First-principles data

Within DFT-r2SCAN, a Zr dopant on a Sn site in inverse spinel Zn2SnO4 in P4_122 (remark: this charge state isn't settled) is found to have a dNN(Zr–O) at q = +1 of 1.99 Å and a Δr(Zr) from the lattice site, q = +1 of 0.17 Å.